- TiCo6Sn6 [P6/mmm]: SevenNet-0 (machine-learned potential) ΔH_f -0.1 eV/atom